Relaxed structures from a DFT study of these cases:
- a Ga vacancy with added H near the interface of amorphous HfO2 on amorphous InGaZnO4
- a Ga vacancy near the interface of amorphous HfO2 on amorphous InGaZnO4

They can include metastable forms and reference structures, such as a clean host or a free molecule. Learned potentials proposed many of the starting structures, and made any amorphous part.

A periodic cell (Ga19HHf40In20O160Zn20, charge +3, net moment 1 μB), relaxed in HSE06:
260
Lattice="11 0 0 0 11 0 0 0 26.3517" pbc="T T T"
O 8.028 1.196 0.019
O 6.116 8.53 0.153
In 1.74 9.419 0.305
O 4.391 5.879 0.401
O 5.26 0.229 0.494
Ga 0.79 4.417 0.692
O 10.289 5.641 0.744
O 3.465 8.391 0.693
In 9.688 2.115 0.985
Zn 5.229 2.169 1.06
O 0.156 7.993 1.191
O 7.739 9.913 1.488
O 7.155 5.463 1.634
Zn 6.913 7.497 1.62
In 4.903 9.692 1.827
In 1.893 1.109 1.927
O 0.698 2.878 1.942
O 0.769 10.321 1.928
O 1.775 5.46 1.952
In 9.704 9.514 1.968
Zn 7.316 0.713 2.054
Ga 8.99 5.558 2.123
O 3.615 2.266 2.233
In 3.627 6.658 2.172
O 6.605 2.487 2.435
O 8.666 7.447 2.434
O 9.207 3.742 2.608
Ga 0.662 6.865 2.584
O 9.278 0.939 2.741
O 5.289 7.84 2.804
O 3.259 10.586 2.777
Zn 2.913 3.908 2.874
Zn 6.165 4.284 2.921
O 2.057 7.858 3.212
O 4.472 4.982 3.444
O 5.861 10.955 3.384
O 10.414 5.979 3.629
Ga 1.793 9.705 3.584
Zn 4.277 1.101 3.732
In 0.028 3.888 3.767
Zn 8.18 2.525 3.923
O 10.198 9.257 4.004
O 1.222 0.621 4.132
O 1.903 4.075 4.532
In 10.189 0.329 4.631
In 8.985 7.573 4.617
In 5.679 7.311 4.769
Ga 6.799 10.442 4.848
O 7.337 6.055 4.958
O 7.204 8.711 4.957
O 6.773 3.269 5.108
O 10.123 2.696 5.168
O 8.163 0.659 5.276
O 3.776 6.631 5.277
O 2.412 9.548 5.342
O 3.732 1.941 5.439
In 3.522 4.582 5.661
In 2.053 0.606 6.094
Zn 5.48 2.13 6.148
Ga 2.95 8.007 6.141
Ga 7.078 4.705 6.188
O 5.841 0.081 6.309
O 0.025 10.607 6.492
O 9.745 7.441 6.572
O 4.726 8.423 6.779
Ga 10.606 3.108 6.907
Zn 0.192 8.693 6.939
O 5.4 4.954 7.016
Ga 7.752 0.945 7.104
O 1.707 7.476 7.339
O 0.994 1.942 7.431
Ga 4.762 10.135 7.465
O 8.248 4.808 7.604
O 10.941 4.797 7.58
O 9.219 2.131 7.708
O 2.96 4.386 7.691
Zn 5.424 6.906 7.744
O 6.53 2.168 7.796
Ga 9.575 6.086 7.765
O 3.015 10.635 7.78
O 8.412 10.507 8.018
Zn 1.597 5.725 8.223
In 10.385 0.354 8.333
Zn 2.204 2.788 8.67
O 7.047 7.273 8.699
Ga 4.66 4.332 8.789
O 0.385 9.43 8.948
In 7.999 3.263 9.096
O 5.593 10.319 9.061
In 7.361 9.214 9.245
O 4.453 6.189 9.314
Ga 2.19 9.917 9.31
O 4.099 2.639 9.367
Zn 5.589 1.275 9.528
O 9.888 6.792 9.528
O 6.253 4.376 9.991
O 3.355 8.711 10.116
O 10.013 1.053 10.167
O 1.879 5.761 10.22
Ga 10.455 8.479 10.248
O 7.253 1.802 10.41
O 1.409 2.882 10.438
O 2.026 0.263 10.47
In 6.255 6.453 10.519
Ga 3.224 6.915 10.557
O 8.873 9.326 10.749
O 8.982 3.979 10.886
Ga 9.427 5.738 11.013
O 6.135 8.591 11.078
Ga 4.655 9.786 11.176
O 4.846 0.607 11.285
Zn 0.537 1.179 11.294
In 3.227 1.859 11.337
In 8.572 0.568 11.518
Ga 1.405 4.406 11.503
O 0.614 8.222 11.639
Zn 6.747 3.226 11.706
O 7.919 6.519 11.8
H 1.029 9.041 11.927
O 4.372 6.464 12.047
O 10.935 5.687 12.073
O 3.164 3.873 12.16
In 7.692 8.577 12.589
O 3.897 9.349 12.792
O 10.389 0.788 12.888
O 0.595 3.334 12.905
In 9.567 3.26 12.916
O 7.376 10.589 12.904
O 7.861 2.133 13.013
O 2.369 1.084 13.132
Ga 4.308 4.882 13.079
O 6.084 4.248 13.262
Zn 4.62 7.798 13.529
O 9.517 8.352 13.607
Hf 10.682 6.788 13.798
O 9.074 5.068 13.911
Zn 7.272 5.863 13.864
Zn 10.149 10.188 14.002
Zn 2.926 10.412 13.961
O 6.567 7.668 14.143
O 1.692 5.657 14.295
Hf 1.139 2.009 14.352
Hf 7.108 0.821 14.517
O 1.168 7.998 14.494
O 0.967 9.404 14.593
O 4.418 5.038 14.907
O 5.32 1.771 15.203
O 10.262 2.776 15.16
O 8.704 10.914 15.323
O 4.275 7.649 15.402
Hf 5.875 3.675 15.526
O 5.985 10.383 15.516
O 2.283 2.86 15.648
O 1.941 5.705 15.558
O 0.425 0.577 15.652
O 10.363 6.158 15.727
O 7.795 2.516 15.757
Hf 9.296 4.418 15.922
O 7.246 5.18 15.939
O 2.986 10.721 15.862
Hf 5.96 8.476 16.166
Hf 9.628 1.254 16.442
Hf 3.877 6.085 16.621
Hf 1.17 9.956 16.721
Hf 4.66 0.427 16.765
O 7.761 8.005 16.901
O 4.733 4.03 17.171
O 10.871 8.336 17.191
O 0.26 4.206 17.25
Hf 0.672 6.466 17.27
O 2.472 7.655 17.295
Hf 2.168 3.307 17.525
O 5.431 6.914 17.545
O 4.911 9.575 17.728
O 10.429 10.723 17.728
O 8.891 4.783 17.819
Hf 7.316 6.044 18
O 6.001 1.276 18.112
O 3.563 1.857 18.117
O 2.429 5.282 18.142
O 9.458 2.091 18.244
Hf 9.115 8.911 18.156
O 2.284 10.327 18.343
O 8.056 10.555 18.679
O 1.173 2.206 18.852
Hf 3.446 8.584 18.916
Hf 5.358 3.095 19.085
Hf 10.333 3.809 19.125
O 6.372 4.82 19.149
O 10.927 6.102 19.145
O 8.412 7.247 19.214
Hf 9.88 0.537 19.636
Hf 2.691 0.856 19.745
O 1.612 8.079 19.757
Hf 6.644 0.449 19.948
O 3.835 6.84 20.033
O 10.028 9.238 19.981
O 7.03 2.462 20.204
Hf 1.761 6.068 20.256
O 4.716 1.366 20.404
O 8.967 4.715 20.357
O 3.519 9.934 20.486
O 0.75 0.208 20.597
O 0.81 4.237 20.641
O 10.027 2.324 20.656
O 4.365 3.906 20.683
Hf 9.458 6.59 20.871
O 8.402 0.311 21.058
Hf 0.704 9.241 21.154
O 2.464 2.046 21.44
O 6.207 10.002 21.43
Hf 7.75 3.705 21.656
Hf 4.601 5.745 21.682
O 0.275 7.089 21.683
O 8.183 7.837 21.846
Hf 0.599 2.507 21.859
O 6.572 5.335 22.042
O 2.545 5.957 22.094
Hf 4.301 2.433 22.318
Hf 4.334 9.46 22.331
Hf 8.096 9.779 22.381
O 2.236 8.826 22.541
O 8.952 5.531 22.708
O 5.128 7.532 22.701
O 10.235 9.549 22.653
O 4.218 0.381 22.892
O 6.348 2.578 22.853
O 8.955 2.911 23.12
O 4.221 4.352 23.195
Hf 7.297 6.79 23.434
Hf 1.603 7.11 23.446
O 0.655 0.96 23.451
O 0.565 3.565 23.544
O 8.632 0.145 24.003
O 7.243 8.842 24.039
O 3.335 2.226 24.334
Hf 9.752 4.509 24.305
Hf 7.559 2.018 24.433
Hf 10.525 10.521 24.427
O 0.151 6.144 24.526
O 4.122 9.401 24.517
O 6.231 0.46 24.606
O 3.039 6.503 24.661
O 5.9 6.06 24.791
O 0.726 8.736 24.934
Hf 4.231 0.392 24.958
Hf 1.269 2.153 24.997
O 8.583 6.49 25.055
Hf 3.938 4.484 25.181
O 8.122 3.794 25.31
Hf 4.628 7.567 25.395
Hf 10.2 7.364 25.81
O 9.358 9.306 25.843
Hf 7.374 10.119 25.767
O 5.425 3.323 25.891
O 10.682 3.347 25.889
O 10.94 0.825 25.971
O 2.21 3.836 26.001
O 2.466 0.455 26.152
Zn 6.753 4.861 26.175

A periodic cell (Ga19HHf40In20O160Zn20, charge +2), relaxed in HSE06:
260
Lattice="11 0 0 0 11 0 0 0 26.3517" pbc="T T T"
O 8.02 1.198 0.021
O 6.109 8.527 0.143
In 1.743 9.42 0.295
O 4.393 5.88 0.396
O 5.261 0.231 0.494
Ga 0.786 4.419 0.695
O 3.464 8.388 0.682
O 10.291 5.648 0.755
In 9.682 2.114 0.985
Zn 5.237 2.171 1.066
O 0.153 7.998 1.191
O 7.731 9.908 1.487
O 7.151 5.455 1.649
Zn 6.913 7.493 1.61
In 4.907 9.684 1.815
In 1.895 1.109 1.923
O 0.703 2.881 1.946
O 0.773 10.32 1.922
O 1.777 5.461 1.954
In 9.703 9.525 1.965
Zn 7.317 0.708 2.058
Ga 8.986 5.558 2.128
O 3.619 2.263 2.232
In 3.632 6.66 2.165
O 6.613 2.482 2.442
O 8.664 7.446 2.433
O 9.21 3.741 2.612
Ga 0.661 6.869 2.578
O 9.288 0.922 2.733
O 5.294 7.838 2.802
O 3.265 10.582 2.765
Zn 2.914 3.904 2.871
Zn 6.18 4.274 2.964
O 2.059 7.86 3.202
O 5.865 10.946 3.385
O 4.472 4.973 3.454
O 10.418 5.983 3.632
Ga 1.801 9.705 3.576
Zn 4.281 1.091 3.729
In 0.037 3.895 3.767
Zn 8.194 2.523 3.938
O 10.204 9.257 4
O 1.231 0.621 4.124
O 1.912 4.074 4.534
In 10.202 0.328 4.634
In 8.996 7.574 4.62
In 5.693 7.328 4.773
Ga 6.807 10.451 4.852
O 7.348 6.063 4.956
O 7.221 8.721 4.957
O 6.77 3.292 5.094
O 10.122 2.703 5.16
O 8.173 0.67 5.273
O 3.781 6.661 5.25
O 2.429 9.556 5.332
O 3.749 1.92 5.435
In 3.54 4.616 5.641
In 2.069 0.6 6.091
Ga 2.964 8.022 6.146
Zn 5.49 2.132 6.153
Ga 7.092 4.716 6.194
O 5.861 0.082 6.319
O 0.034 10.618 6.489
O 9.75 7.444 6.579
O 4.744 8.428 6.778
Ga 10.618 3.114 6.901
Zn 0.195 8.702 6.946
O 5.418 4.982 7.009
Ga 7.777 0.942 7.114
O 1.713 7.477 7.325
O 1.012 1.95 7.403
Ga 4.784 10.135 7.482
O 8.267 4.806 7.605
O 10.955 4.805 7.562
O 9.239 2.135 7.705
O 2.984 4.405 7.662
O 6.559 2.177 7.785
Ga 9.588 6.089 7.777
Zn 5.445 6.925 7.763
O 3.035 10.635 7.781
O 8.446 10.508 8.025
Zn 1.611 5.725 8.221
In 10.419 0.371 8.355
Zn 2.245 2.794 8.62
O 7.074 7.274 8.712
Ga 4.677 4.353 8.787
O 0.399 9.443 8.919
In 8.023 3.259 9.112
O 5.641 10.323 9.063
O 4.128 2.646 9.333
O 4.46 6.204 9.316
In 7.408 9.211 9.268
Ga 2.202 9.925 9.324
Zn 5.61 1.287 9.522
O 9.918 6.789 9.541
O 6.261 4.381 9.988
O 3.417 8.733 10.07
O 10.005 1.103 10.171
O 1.891 5.765 10.2
Ga 10.513 8.476 10.25
O 1.984 0.298 10.436
O 7.268 1.796 10.418
O 1.449 2.911 10.36
In 6.261 6.458 10.536
Ga 3.205 6.951 10.554
O 8.934 9.315 10.761
O 8.982 3.996 10.885
Ga 9.45 5.748 11.038
O 6.191 8.599 11.092
Ga 4.707 9.792 11.162
O 4.844 0.618 11.259
Zn 0.52 1.251 11.318
In 3.212 1.85 11.313
In 8.599 0.549 11.547
Ga 1.404 4.391 11.48
O 0.828 8.203 11.477
Zn 6.735 3.21 11.71
O 7.929 6.505 11.815
H 1.094 9.01 11.926
O 4.375 6.472 12.023
O 10.964 5.619 12.093
O 3.143 3.86 12.157
In 7.772 8.558 12.627
O 0.55 3.131 12.739
O 3.92 9.348 12.758
O 10.382 0.655 12.885
In 9.548 3.273 12.921
O 7.382 10.569 12.923
O 7.865 2.121 13.01
O 2.386 1.048 13.12
Ga 4.282 4.893 13.054
O 6.062 4.244 13.254
Zn 4.671 7.809 13.495
O 9.629 8.257 13.561
Zn 7.292 5.858 13.883
Hf 10.789 6.628 13.905
O 9.081 5.029 13.951
Zn 10.209 10.081 14.001
Zn 2.931 10.371 13.955
O 6.588 7.666 14.154
Hf 1.133 1.963 14.332
O 1.47 5.402 14.417
Hf 7.123 0.829 14.536
O 1.244 7.919 14.493
O 1.029 9.324 14.611
O 4.405 5.1 14.868
O 10.281 2.74 15.149
O 5.319 1.792 15.209
O 8.703 10.891 15.339
O 4.255 7.727 15.361
Hf 5.821 3.709 15.519
O 5.98 10.41 15.532
O 0.443 0.504 15.62
O 2.296 2.737 15.646
O 7.801 2.528 15.747
O 1.897 5.537 15.764
O 10.255 6.159 15.825
O 7.218 5.172 15.945
O 3.012 10.682 15.856
Hf 9.276 4.356 15.971
Hf 5.94 8.503 16.183
Hf 9.675 1.203 16.433
Hf 3.772 6.172 16.525
Hf 1.212 9.893 16.728
Hf 4.637 0.459 16.758
O 7.737 8.013 16.904
O 4.633 4.062 17.14
O 10.845 8.334 17.185
O 0.205 4.172 17.269
Hf 0.658 6.462 17.266
O 2.439 7.782 17.278
Hf 2.175 3.396 17.456
O 5.38 6.932 17.516
O 10.451 10.708 17.741
O 4.923 9.61 17.757
O 8.824 4.736 17.855
Hf 7.273 6.05 17.976
O 5.993 1.305 18.112
O 3.559 1.909 18.101
O 9.473 2.067 18.23
O 2.382 5.363 18.233
Hf 9.105 8.901 18.15
O 2.3 10.371 18.345
O 8.046 10.554 18.678
O 1.217 2.3 18.859
Hf 3.455 8.608 18.927
Hf 5.313 3.109 19.069
Hf 10.319 3.8 19.132
O 6.317 4.833 19.124
O 10.894 6.095 19.16
O 8.389 7.238 19.203
Hf 9.853 0.526 19.629
Hf 2.657 0.914 19.714
O 1.602 8.08 19.75
Hf 6.617 0.461 19.933
O 10.008 9.225 19.988
O 3.857 6.899 20.074
O 6.994 2.477 20.208
Hf 1.739 6.067 20.242
O 4.685 1.383 20.396
O 8.948 4.712 20.38
O 3.483 9.949 20.502
O 0.732 0.216 20.569
O 10.012 2.311 20.65
O 4.346 3.923 20.693
O 0.762 4.257 20.691
Hf 9.444 6.593 20.857
O 8.369 0.321 21.056
Hf 0.703 9.248 21.139
O 6.184 10.002 21.423
O 2.439 2.056 21.458
Hf 7.719 3.711 21.653
Hf 4.586 5.766 21.684
O 0.253 7.107 21.691
O 8.164 7.842 21.841
Hf 0.574 2.524 21.86
O 6.558 5.353 22.039
O 2.532 5.962 22.09
Hf 4.278 2.446 22.312
Hf 4.313 9.474 22.326
Hf 8.084 9.783 22.37
O 2.216 8.832 22.551
O 10.222 9.568 22.645
O 8.938 5.549 22.725
O 5.101 7.541 22.764
O 4.209 0.392 22.893
O 6.327 2.586 22.866
O 8.939 2.92 23.115
O 4.206 4.361 23.2
Hf 7.294 6.797 23.44
Hf 1.586 7.109 23.435
O 0.643 0.965 23.456
O 0.545 3.568 23.559
O 8.622 0.152 24.003
O 7.244 8.849 24.04
O 3.322 2.235 24.338
Hf 9.74 4.514 24.304
Hf 7.549 2.023 24.43
Hf 10.515 10.524 24.421
O 0.138 6.147 24.531
O 4.102 9.419 24.524
O 6.225 0.461 24.605
O 3.021 6.505 24.668
O 5.9 6.051 24.794
O 0.712 8.741 24.933
Hf 4.226 0.405 24.957
Hf 1.257 2.157 24.999
O 8.57 6.5 25.074
Hf 3.931 4.485 25.182
O 8.114 3.795 25.316
Hf 4.622 7.57 25.36
Hf 10.194 7.369 25.815
O 9.351 9.313 25.847
Hf 7.367 10.122 25.764
O 5.418 3.318 25.892
O 10.672 3.352 25.9
O 10.931 0.828 25.973
O 2.203 3.839 26.005
O 2.461 0.462 26.155
Zn 6.742 4.86 26.185

A periodic cell (Ga19HHf40In20O160Zn20, charge +1, net moment 1 μB), relaxed in HSE06:
260
Lattice="11 0 0 0 11 0 0 0 26.3517" pbc="T T T"
O 7.957 1.109 0.025
O 5.993 8.504 0.128
In 1.617 9.429 0.308
O 4.258 5.859 0.377
O 5.113 0.233 0.497
O 3.343 8.404 0.669
Ga 0.719 4.34 0.751
O 10.249 5.602 0.806
In 9.618 2.039 1.004
Zn 5.078 2.125 1.126
O 0.06 7.983 1.233
O 7.68 9.839 1.467
O 7.106 5.46 1.627
Zn 6.809 7.475 1.605
In 4.789 9.69 1.806
Zn 7.217 0.676 1.977
In 1.856 1.106 2.025
O 0.584 2.798 1.972
O 1.695 5.421 1.98
In 9.632 9.496 1.997
O 0.698 10.321 1.974
In 3.498 6.697 2.089
Ga 8.917 5.542 2.16
O 6.593 2.528 2.3
O 3.561 2.268 2.4
O 8.569 7.438 2.443
O 9.139 3.717 2.613
Ga 0.565 6.818 2.613
O 9.145 0.915 2.785
O 5.169 7.857 2.766
Zn 6.1 4.273 2.901
O 3.201 10.58 2.867
Zn 2.948 3.978 2.997
O 1.954 7.841 3.217
O 4.479 5.153 3.326
O 5.847 10.981 3.263
O 10.302 5.939 3.639
Ga 1.729 9.677 3.633
Zn 8.072 2.471 3.806
In 10.915 3.845 3.8
Zn 4.224 1.037 3.898
O 10.036 9.275 4.039
O 1.153 0.574 4.205
O 1.783 4.046 4.52
In 8.761 7.613 4.596
In 10.095 0.289 4.714
In 5.405 7.1 4.676
Ga 6.619 10.375 4.803
O 7.168 5.986 4.864
O 6.667 3.175 4.979
O 6.923 8.62 4.966
O 10.039 2.509 5.136
O 3.508 6.457 5.342
O 8.034 0.445 5.419
O 2.321 9.486 5.386
O 3.597 2.187 5.572
O 5.215 0.061 5.806
In 3.219 4.427 5.909
Zn 5.433 2.064 6.147
Ga 6.937 4.607 6.065
In 1.981 0.561 6.158
Ga 2.781 7.904 6.186
O 9.6 7.503 6.481
O 10.98 10.662 6.643
O 4.598 8.294 6.722
Ga 10.588 3.045 6.822
O 10.976 4.795 6.959
O 5.292 4.877 6.956
Zn 10.996 8.755 7.083
Ga 7.957 0.912 7.212
Ga 4.685 10.053 7.243
O 8.19 4.723 7.385
Ga 9.561 5.953 7.428
O 1.534 7.599 7.449
O 0.991 1.971 7.512
O 6.616 2.079 7.665
Zn 5.548 6.914 7.667
O 9.287 2.172 7.832
O 3.021 10.637 7.786
O 2.759 4.551 7.931
O 8.658 10.587 8.242
Zn 1.246 5.866 8.323
O 5.916 10.394 8.492
In 10.561 0.55 8.611
O 7.152 7.259 8.658
Zn 2.209 2.8 8.753
Ga 4.634 4.392 8.755
O 4.171 2.608 9.132
In 7.913 3.399 9.069
O 10.293 6.322 9.054
O 4.495 6.293 9.181
In 7.447 9.204 9.196
Zn 5.629 1.199 9.284
O 0.431 9.645 9.279
Ga 2.259 10.093 9.38
O 6.219 4.467 9.861
O 3.365 8.874 10.209
O 1.989 0.638 10.264
O 7.141 1.913 10.373
O 1.84 6.156 10.353
Ga 3.392 7.06 10.417
O 10.113 1.305 10.495
In 6.372 6.473 10.511
O 1.755 3.154 10.607
O 9.012 4.203 10.637
Ga 9.637 5.977 10.706
O 8.797 9.596 10.831
O 4.916 0.401 10.962
H 0.646 7.214 10.955
O 6.222 8.681 10.989
Ga 10.646 9.379 10.957
In 3.452 1.813 11.198
In 8.401 0.685 11.428
O 10.838 7.596 11.37
Ga 4.697 9.685 11.376
Ga 1.526 4.694 11.459
O 8.163 6.703 11.591
Zn 0.672 1.177 11.693
Zn 6.469 3.119 11.832
O 4.522 6.513 11.82
O 4.551 3.241 12.134
O 10.888 5.261 12.076
O 0.137 10.409 12.343
In 9.652 3.52 12.531
In 7.876 8.712 12.591
Ga 4.292 4.948 12.784
O 8.095 2.242 12.939
O 3.989 9.337 12.991
O 0.384 2.57 13.112
O 2.439 4.522 13.056
O 2.772 1.157 13.223
O 6.256 4.605 13.229
O 1.749 7.17 13.185
O 7.722 10.715 13.152
Zn 7.499 6.024 13.656
Hf 10.72 6.635 13.732
Zn 4.831 7.764 13.666
O 9.703 8.264 13.764
O 9.2 5.11 13.909
O 6.719 7.702 13.881
Hf 2.163 2.749 14.106
Zn 10.674 9.986 14.143
Zn 3.084 10.432 14.287
O 4.357 5.714 14.545
O 1.632 7.317 14.476
Hf 7.88 1 14.712
Hf 5.643 4.221 15.194
O 1.327 10.048 15.216
O 9.649 0.212 15.283
O 6.352 2.347 15.252
O 3.819 2.937 15.497
O 9.151 2.63 15.558
O 4.472 8.149 15.562
O 10.57 6.046 15.693
O 1.238 2.284 15.841
O 7.26 5.302 15.807
O 6.636 10.889 15.908
Hf 9.189 4.556 16.006
O 4.074 10.751 15.994
O 2.121 5.191 16.22
Hf 3.746 6.477 16.411
Hf 4.998 1.375 16.471
Hf 10.522 1.494 16.633
Hf 5.686 9.253 16.697
O 5.036 4.936 17.012
O 7.313 8.052 17.003
Hf 1.137 9.46 17.048
O 10.932 4.083 17.328
O 2.234 7.666 17.266
O 10.632 8.072 17.284
Hf 2.131 3.419 17.368
Hf 0.662 6.221 17.398
O 10.678 10.727 17.717
O 8.488 4.747 17.869
Hf 6.832 6.047 17.91
O 4.852 7.385 17.954
O 6.088 1.581 18.131
O 3.681 2.321 18.111
O 9.402 1.952 18.22
Hf 8.887 8.678 18.189
O 2.429 10.267 18.305
O 1.165 2.061 18.561
O 5.208 9.92 18.592
O 8.009 10.427 18.594
O 2.131 5.103 18.698
Hf 9.973 3.726 19.202
O 10.624 5.976 19.225
O 8.119 7.133 19.214
Hf 3.571 8.565 19.169
Hf 5.305 3.183 19.293
O 6.082 5.026 19.392
Hf 9.714 0.375 19.576
Hf 2.603 0.873 19.653
Hf 6.396 0.259 19.811
O 1.667 7.849 19.794
O 9.998 9.104 19.894
O 4.569 1.336 20.358
O 6.86 2.448 20.353
O 8.691 4.64 20.439
Hf 1.349 5.797 20.418
O 0.613 0.173 20.544
O 9.84 2.142 20.627
O 3.093 10.012 20.658
O 0.428 4.049 20.766
O 4.259 7.591 20.759
O 8.182 0.152 20.941
O 4.254 3.919 20.867
Hf 9.213 6.534 20.887
Hf 0.726 9.172 21.088
O 2.301 2.036 21.371
O 6.025 9.937 21.485
O 0.064 7.018 21.715
Hf 7.545 3.657 21.801
Hf 4.534 5.785 21.816
Hf 0.399 2.247 21.877
O 8.001 7.787 21.875
O 2.452 5.948 22.066
O 6.447 5.327 22.204
Hf 4.179 9.328 22.33
Hf 4.122 2.384 22.377
Hf 7.941 9.739 22.368
O 2.055 8.74 22.615
O 10.133 9.535 22.564
O 8.836 5.473 22.782
O 4.103 0.323 22.879
O 6.168 2.541 22.98
O 8.832 2.799 23.134
O 5.021 7.456 23.165
O 4.082 4.337 23.293
O 0.603 0.819 23.462
O 0.422 3.397 23.547
Hf 1.458 7.036 23.482
Hf 7.215 6.747 23.58
O 8.536 0.088 23.976
O 7.212 8.784 24.081
O 3.194 2.15 24.321
Hf 9.679 4.395 24.312
Hf 10.418 10.4 24.38
Hf 7.447 1.92 24.475
O 3.943 9.378 24.522
O 6.139 0.347 24.619
O 0.036 6.035 24.558
O 2.881 6.447 24.698
Hf 4.128 0.332 24.944
O 5.866 5.941 24.913
O 0.62 8.638 24.945
Hf 1.162 2.062 25.029
O 8.496 6.439 25.162
O 8.051 3.696 25.329
Hf 3.841 4.437 25.259
Hf 4.537 7.507 25.319
O 9.284 9.227 25.823
Hf 7.31 10.025 25.769
O 10.812 0.727 25.938
O 5.31 3.24 25.93
O 10.6 3.287 25.931
Hf 10.129 7.286 25.861
O 2.117 3.729 26.05
O 2.362 0.454 26.196
Zn 6.691 4.731 26.235
